Calculated properties

With r²SCAN, we obtain for P substituting for Sc at the coincidence interface of Al3Sc(111) with Ru(0001) (substituting on the most compressed Sc site, one solute atom per 0.87 nm², matched at 3:13 surface cells, rotated by 16.1°, Ru strained by 2.7% and 2.7%) (remark: not checked against measurements; an idealized interface, with no sites tried inside the Ru) a segregation energy from a substitutional site in bulk Al3Sc (negative if bound) of -1.77 eV.